Simulation summary

Compound  Space group  Case  Functional  Remark  Result
intermetallic TiAl  -  thin (110)-oriented layer, about 8 Å thick ({100} on the underlying cubic axes)  DFT-PBE  -  D(E) averaged from about 0.2 eV below to about 0.2 eV above EF 1.115 states/eV per atom
ordered Ta0.2Nb0.8Ru  #12  (100) slab, 6.6 Å film  DFT-PBEsol  -  D(E) averaged from about 0.2 eV below to about 0.2 eV above EF 0.905 states/eV per atom
intermetallic NbMo2  #164  (10-10) slab, 13.1 Å film  WC  doubtful: the cells may differ in a second way, such as a distortion that only some of them made, so their differences needn't come from the stated change  D(E) averaged from about 0.2 eV below to about 0.2 eV above EF 0.900 states/eV per atom
B2 CdSc  #221  -  DFT-PBE  -  D(E) averaged from about 0.2 eV below to about 0.2 eV above EF 1.056 states/eV per atom; mean magnitude of the group velocity on the Fermi surface 3.349 10⁵ m/s